Calculated properties

| Compound | Symmetry | Method | Redness a* less yellowness b* |
|---|---|---|---|
| Li2AgSn2 | I4_1/amd | r2SCAN | -3 |